Computed values

We ran r²SCAN on monoclinic F<sub>6</sub>FrK<sub>5</sub> in No. 12 and found that its electrons per atom (filled shells, K 3p) is 6.0, its band centre from the valence band top (filled shells, K 3p) is -10.13 eV, its electrons per atom (filled shells, F 2p) is 5.8 and its band centre from the valence band top (filled shells, F 2p) is -0.54 eV.
When tetragonal Al<sub>3</sub>Hf<sub>4</sub>Nb in No. 123 is calculated with r²SCAN, the electrons per atom (filled shells, Hf 5d) is 3.1, the band centre from the Fermi level (filled shells, Hf 5d) is -2.16 eV, the electrons per atom (filled shells, Nb 4d) is 4.5, the band centre from the Fermi level (filled shells, Nb 4d) is -1.55 eV, the electrons per atom (filled shells, Al 3p) is 2.3 and the band centre from the Fermi level (filled shells, Al 3p) is -2.99 eV.
We ran r2SCAN+rVV10 on monoclinic BeBr<sub>5</sub>PbRb in No. 15 and found that its energy above hull is 66 meV/atom, its cohesive energy is 3.19 eV/atom, its density is 4.29 g/cm³ and its formation energy with spin-orbit coupling is -1.253 eV/atom.
We ran r²SCAN on tetragonal BiGe<sub>2</sub>Rh<sub>5</sub>Y<sub>2</sub> in No. 127 and found that its resistivity times mean free path along worst axis is 32.3 ×10⁻¹⁶ Ω m².
We ran r²SCAN on monoclinic Ca<sub>2</sub>N<sub>2</sub>O<sub>11</sub>Ti<sub>6</sub> in No. 8 and found that its electron mass (along b) is 0.75 m_e, its electron mass (at 4° from the normal to the bc plane) is 4.0 m_e and its electron mass (at 4° from c) is 12 m_e.
We ran r²SCAN on orthorhombic Al<sub>2</sub>Zn in No. 62 and found that its wavelength (dip in reflectance) is 690 nm and its reflectance (dip in reflectance) is 73 %.
When rhombohedral OZr<sub>3</sub> in No. 167 is calculated with r²SCAN, the bulk modulus is 140 GPa.
We ran r²SCAN on orthorhombic AlAuPd in No. 63 and found that its nearest neighbours (Pd–Al) is 2.59 Å and its nearest neighbours (Au–Al) is 2.63 Å.
We ran r2SCAN shifted to the HSE06 gap on monoclinic CuO<sub>8</sub>Ta<sub>2</sub>Zn<sub>2</sub> in No. 15 and found that its refractive index at 589 nm (at 28° from a) is 2.03, its refractive index at 589 nm (along b) is 2.03 and its refractive index at 589 nm (at 30° from c) is 2.10.
We ran r²SCAN on monoclinic AuGa<sub>3</sub>Mg in No. 11 and found that its absorption of a small sphere in water (400 to 700 nm) is 7.0 μm²/μm³ and its absorption of a small sphere in water (700 to 1350 nm) is 2.3 μm²/μm³.
We ran r²SCAN on tetragonal BaCaRhSr<sub>2</sub> in No. 123 and found that its electrons per atom (filled shells, Ba 5p) is 6.0, its band centre from the Fermi level (filled shells, Ba 5p) is -14.91 eV, its electrons per atom (filled shells, Rh 4d) is 9.1 and its band centre from the Fermi level (filled shells, Rh 4d) is -1.63 eV.
We ran r²SCAN on tetragonal Ge<sub>2</sub>LaMgRu<sub>2</sub> in No. 99 and found that its electrons per atom (filled shells, La 5d) is 2.2, its band centre from the Fermi level (filled shells, La 5d) is -2.57 eV, its electrons per atom (filled shells, La 4f) is 0.2, its band centre from the Fermi level (filled shells, La 4f) is -1.80 eV, its electrons per atom (filled shells, Ru 4d) is 7.6 and its band centre from the Fermi level (filled shells, Ru 4d) is -2.49 eV.
When tetragonal Ir<sub>2</sub>Nb in No. 141 is calculated with r²SCAN, the energy of formation is -0.64 eV/atom.
We ran r²SCAN on Lu3TlN in Pm-3m, No. 221 and found that its mean Bader charge (Lu) is 1.46 e, its mean Bader charge (Tl) is -2.32 e and its mean Bader charge (N) is -2.07 e.
When orthorhombic P<sub>4</sub>Rh<sub>4</sub>Sc<sub>3</sub> in No. 71 is calculated with r²SCAN, the permittivity at 633 nm (ε1) is 12 and the permittivity at 633 nm (ε2) is 17.
We ran r²SCAN on trigonal F<sub>6</sub>NbZn in No. 149 and found that its mean Bader basin volume (Zn) is 8.6 Å³, its mean Bader basin volume (Nb) is 10.4 Å³ and its mean Bader basin volume (F) is 14.1 Å³.
We ran r²SCAN on ZnAl4 in I4/m and found that its absorption of a small sphere in water (400 to 700 nm) is 3.3 μm²/μm³ and its absorption of a small sphere in water (700 to 1350 nm) is 1.1 μm²/μm³.
When monoclinic As<sub>6</sub>TiY<sub>5</sub> in No. 12 is calculated with r²SCAN, the states at the Fermi level per eV per atom of its element (Y 4d) is 0.22, the states at the Fermi level per eV per atom of its element (Ti 3d) is 1.33, the states at the Fermi level per eV per atom of its element (As 4s) is 0.002 and the states at the Fermi level per eV per atom of its element (As 4p) is 0.075.
When rhombohedral Ce<sub>3</sub>Na<sub>4</sub>S<sub>8</sub>Y in No. 166 is calculated with r²SCAN, the energy of formation is -2.10 eV/atom.
We ran r²SCAN on RuIr2Sn7 in Fmm2 and found that its energy of formation is -0.24 eV/atom.
When rhombohedral ordered Cs<sub>0.5</sub>Rb<sub>0.125</sub>K<sub>0.375</sub>H in No. 166 is calculated with HSE06, the calculated band gap is 3.41 eV.
We ran r²SCAN on AgAl11O17 in Cmcm and found that its energy of formation is -3.11 eV/atom.
When rhombohedral KLaSTe in No. 160 is calculated with r2SCAN+rVV10, the hole mass (in the ab plane) is 0.75 m_e and the hole mass (along c) is 4.6 m_e.
We ran r2SCAN+U on trigonal BaCrO<sub>8</sub>P<sub>2</sub> in No. 147 and found that its energy of formation is -2.67 eV/atom.
When rhombohedral Cs<sub>2</sub>O<sub>8</sub>PbS<sub>2</sub> in No. 166 is calculated with r²SCAN, the electron density of states mass is 3.1 m_e, the effective density of conduction states at 300 K is 1.4e+20 per cm³, the distance to the next conduction band is 0.81 eV, the hole mass is 3.3 m_e, the hole density of states mass is 8.2 m_e and the effective density of valence states at 300 K is 5.9e+20 per cm³.
When orthorhombic Cl<sub>4</sub>CsFe in No. 62 is calculated with r2SCAN+U+rVV10, the field gradient Vzz (Cs) is -3.72 ×10²¹ V/m², the field gradient's asymmetry (Cs) is 0.08, the quadrupole coupling size (Cs) is 0.309 MHz, the highest NQR line (Cs) is 0.066 MHz, the field gradient Vzz (Fe) is -1.05 ×10²¹ V/m² and the field gradient's asymmetry (Fe) is 0.37.
We ran r2SCAN+rVV10 shifted to the HSE06 gap on Fr2UO2S2 in C2/m and found that its refractive index at 589 nm (at 18° from a) is 2.01, its refractive index at 589 nm (at 11° from c) is 2.15 and its refractive index at 589 nm (along b) is 2.45.
When tetragonal Cu<sub>4</sub>Ga<sub>3</sub>MgY<sub>2</sub> in No. 115 is calculated with r²SCAN, the reflectance (450 nm) is 38 %, the reflectance (550 nm) is 51 %, the reflectance (633 nm) is 72 % and the reflectance (650 nm) is 74 %.
We ran r2SCAN+rVV10 on monoclinic ordered Cs<sub>0.5</sub>Rb<sub>1.5</sub>CuP in No. 6 and found that its electron density of states mass is 0.51 m_e, its effective density of conduction states at 300 K is 9.1e+18 per cm³, its distance to the next conduction band is 0.47 eV, its hole mass is 2.1 m_e, its hole density of states mass is 1.9 m_e and its effective density of valence states at 300 K is 6.5e+19 per cm³.
We ran r²SCAN on Li2TiN2 in P-3m1 and found that its energy above hull is 22 meV/atom, its cohesive energy is 4.71 eV/atom and its density is 3.41 g/cm³.
When monoclinic Mo<sub>3</sub>W<sub>4</sub> in No. 12 is calculated with r²SCAN, the mean Bader basin volume (W) is 16.4 Å³ and the mean Bader basin volume (Mo) is 15.0 Å³.
We ran r2SCAN+rVV10 shifted to the HSE06 gap on triclinic BaGe<sub>3</sub>S<sub>9</sub>Sr<sub>2</sub> in No. 2 and found that its refractive index at 589 nm (at 34° from c) is 2.29, its refractive index at 589 nm (at 52° from a) is 2.32 and its refractive index at 589 nm (at 38° from a) is 2.35.